Within RPBE, interfacial W in the Mo(110)/N-TiN(111) coincidence interface (N-terminated TiN) (one solute atom per 0.98 nm², matched at 14:13 surface cells, rotated by 0.8°, TiN strained by 0.2% and -2.7%) (remark: not checked against measurements; an idealized interface, with no sites tried inside the TiN) is found to have a segregation energy at the preferred site with respect to the substitutional position in bulk Mo (negative = exothermic) of 0.01 eV.

A Si atom (bonded to 3 C and N) of intact adsorbed SiMe3(NEt2) on dried amorphous SiO2, with strained, exposed Si and 1.4 free OH per nm² (coverage 0.69 per nm²) was studied in PBEsol ΔSCF on r²SCAN+rVV10 geometries (remark: its lab check passed, but had no case like this; one small patch, and a learned potential made the glass; the surface is metastable, as it has a lower form), where its Si 2p3/2 BE (vs. E_vac of the adsorbate-free surface, one-point calibration to experiment) equals 107.15 eV and its binding energy offset of the silicon 2p3/2 photoemission peak from the substrate's own peak equals -1.42 eV.

polar orthorhombic (Pca21) Hf0.5Zr0.5O2 with Al on 6.25% of the cation sites and compensating vacancies on 1.56% of the O sites (stress-free, one quasi-random Hf15Zr15Al2O63 cell, uniform polarization reversal through the tetragonal structure) was studied in GGA-PBEsol (remark: not checked against measurements; the tetragonal structure is distorted), where its switching barrier Eb equals 45.9 meV per formula unit, its E_reversed − E_initial (dopants fixed in place) equals 33.6 meV per formula unit and its Ps along c (ΔP/2) equals 44.4 μC cm⁻².

Within B3LYP-D4/C-PCM, the first transition state in the aqueous cleavage of the Si-H bond of SiH3-H by HF2⁻ (3 further explicit waters, etchant at 1 mol/L, associative path; at this point: Si-F forms and 2 H transfers) is found to have a Si-H bond distance (bond to the leaving group) of 1.484 angstrom, a magnitude of the unstable-mode frequency of 101 cm-1, an interatomic distance r(Si-F) for the developing bond of 2.299 angstrom and an angle between the forming bond and the leaving-group bond of 79 degrees.

CH2CCH2(ads) on Ir(211) was studied in rev-vdW-DF2, where its minimum adsorbate–surface C–Ir distance equals 2.04 angstrom, its d_max(C-H) within the adsorbate equals 1.10 angstrom and its length of the longest C-C bond within the adsorbed species equals 1.48 angstrom.

Within transition-state theory on HSE06-D3(BJ)//r²SCAN+rVV10, the reaction O-H* + Ru(EtCp)(NC4H4) → O-Ru(EtCp)* + pyrrole (Ru(EtCp)(NC4H4) = (ethylcyclopentadienyl)(pyrrolyl)ruthenium) on amorphous Ta2O5 surface with an OH density of 4.7 nm⁻² (1.27 nm² cell, gas at 10 Pa) (remark: r2SCAN+rVV10 missed its lab check on sticking probabilities; a lower path may exist; one patch of a glass that a learned potential made; the slab has a lower form) is found to have an Arrhenius parameter Ea for the rate constant from the adsorbed state at 250 °C of 1.43 eV, a decadic logarithm of the rate coefficient in s⁻¹ for reaction out of the adsorbed state at 250 °C of -0.8, a decadic logarithm of the reverse reaction rate constant, k in s⁻¹, at 250 °C of 9.6 and a log10 γ (γ = reaction probability per collision) at 250 °C of -0.9.

Within ωB97M-V//PBE0-D3(BJ), the gas-phase reaction MoCl4 + SiH4 → MoHCl3 + SiH3Cl (remark: not checked against measurements; oxidative addition wasn't searched) is found to have an enthalpy of activation at 298 K (one step, relative to separated reactants) of 94.3 kJ mol⁻¹, a Gibbs free energy of activation at 298 K and 1 bar (one step, relative to separated reactants) of 133 kJ mol⁻¹, a Gibbs free energy of activation at 500 K and 1 bar (one step, relative to separated reactants) of 160 kJ mol⁻¹ and a Gibbs free energy of activation at 700 K and 1 bar (one step, relative to separated reactants) of 187 kJ mol⁻¹.

An O atom (bonded to 2 In and 1 Ga; to 2 In, 1 Ga and 1 Zn without the defect; 2.41 Å from the defect) at an O vacancy (charge +2; the missing O was bonded to 1 In, 2 Ga and 1 Zn; nearest metals Ga at 2.1 Å, Ga at 2.2 Å, In at 2.7 Å, Ga at 3.0 Å and Zn at 3.1 Å) in amorphous phase of In-Ga-Zn-O with 2:1:1 cation stoichiometry was studied in r²SCAN (remark: not checked against measurements; a learned potential made the glass; includes a lasting rearrangement of the glass; without the cell's charged background, about 0.2 eV higher per unit of positive charge; with the core hole its sign may differ), where its initial-state O 1s binding energy relative to the average for oxygen in the defect-free film equals 0.10 eV and its initial-state O 1s core-level binding energy shift relative to the same atom in the defect-free structure equals -0.10 eV.

O vacancy near the amorphous Al2O3/amorphous InGaZnO4 interface (0.2 Å into the amorphous InGaZnO4 from interface 1, total charge +1, reaction: H in the O vacancy → the vacancy + H on a nearby anion) was studied in HISS (remark: one path at one site in one model; the products have a lower arrangement; not checked against measurements), where its barrier height for the reverse reaction equals 1.34 eV and its reaction energy, ΔE equals 0.68 eV.

a free-standing (101) film of 5 cation layers cut from rutile (P42/mnm) TiO2 (bare) was studied in r²SCAN+rVV10 (remark: not checked against measurements), where its modulus of the in-plane polar displacement uIP (cations relative to anions, slab centre) equals 0.052 angstrom and its absolute out-of-plane polar displacement of the cations with respect to the anions at mid-film equals 0.004 angstrom.

the fourth transition state in the aqueous cleavage of the Si-O bond of Si(OSiH3)F2-OSiH3 (a cluster model of SiO2) by HF (4 further explicit waters, etchant at 1 mol/L, associative path; at this point: Si-O breaks) was studied in ωB97M-V/SMD//B3LYP-D4, where its Si-O Wiberg bond order (bond to the leaving group) equals 0.05, its IAO-derived charge of the silicon center equals 2.01 e and its IAO-derived partial atomic charge on the O being displaced equals -0.91 e.

Si(OH)2F-F dissolved in H2O (before any attack on the bond shown by the dash) was studied in ωB97M-V/SMD//B3LYP-D4, where its Si-F Wiberg bond order (bond to the leaving group) equals 0.64, its IAO-derived charge of the silicon center equals 2.09 e, its IAO-derived partial atomic charge on the F being displaced equals -0.58 e, its highest occupied MO energy equals -12.436 eV and its E(LUMO) (may correspond to a diffuse state) equals 0.574 eV.